First-principles data

compound  case  functional  remark  result
V_Si-3H complex near the Si₃N₄/Si(001) interface  1.2 Å into the Si from interface 1  DFT-HSE06  one site in one model; this method missed its lab check  transition level above valence band of Si (0/-1) 0.81 eV
interstitial O near the interface of HfSiO4 on Si(001)  0.5 Å into the Si from interface 2, the lower (001) face of Si against HfSiO4, bonded to 3 Si at charge +2, bonded to 2 Si at charge -2  DFT-HSE06  one site in one model; one charge is only metastable; its rebonding leaves an atom further out short of a bond; this method missed its lab check  transition level above valence band of Si (0/-1) 3.77 eV; transition level below conduction band of Si (0/-1) -2.64 eV; transition level above valence band of amorphous HfSiO4 (0/-1) 7.10 eV; transition level below conduction band of amorphous HfSiO4 (0/-1) -1.20 eV; transition level above valence band of Si (0/-2) 2.37 eV; transition level below conduction band of Si (0/-2) -1.24 eV
near-interface B_Si–H complex in SiO₂/Si(001) model 3  3.5 Å into the Si from interface 1  TASK  one site in one model; the same calculation in HSE06 missed its lab check  transition level above valence band of Si (0/-1) 0.74 eV
interstitial O near the HfO₂/Si(001) interface  0.5 Å into the amorphous HfO2 from interface 1, the upper (001) face of Si against HfO2, bonded to 1 Hf + 2 Si at charge 0, bonded to 1 Hf + 1 Si at charge -2  TASK  one site in one model; one charge is only metastable; includes a wider rearrangement of the stack; its rebonding leaves an atom further out short of a bond; not converged with the cell's size; the same calculation in HSE06 missed its lab check  transition level above valence band of Si (-1/-2) -1.06 eV
a Si vacancy near the interface of Si4O5N2 on Si(001)  1.0 Å into the Si from interface 1  DFT-r2SCAN  one site in one model; one charge is only metastable; a nearby site is lower; a lower state of another sort isn't counted; the same calculation in HSE06 missed its lab check  transition level above valence band of Si (0/-1) 1.06 eV; transition level above valence band of Si (-1/-2) 1.18 eV
interstitial H near the interface of Al2O3 on Si(001)  0.8 Å into the amorphous Al2O3 from interface 2, the lower (001) face of Si against Al2O3, bonded to 1 O at charge +1, bonded to 1 Si at charge -1  HISS  one site in one model; one charge is only metastable; the defect moves or rebonds away from this site; the same calculation in HSE06 missed its lab check  transition level above valence band of Si (+1/0) 1.49 eV